At the transition-state theory on r²SCAN+rVV10 level, the reaction SiHCl3 → SiCl3* + H* on dried amorphous SiO2, with strained, exposed Si and 1.4 free OH per nm² (1.45 nm² cell, gas at 10 Pa) (remark: this method missed its lab check on sticking probabilities; one patch of a glass that a learned potential made; the product can fall back, so it assumes a further step that takes 1 s; the slab has a lower form) shows a log10 of the net rate per site in s⁻¹, ignoring competing reactions (150 °C) of -2.4, a log10 of the net rate per site in s⁻¹, ignoring competing reactions (250 °C) of -2.0, a log10 of the net rate per site in s⁻¹, ignoring competing reactions (350 °C) of -1.8 and a log10 of the net rate per site in s⁻¹, ignoring competing reactions (450 °C) of -2.5.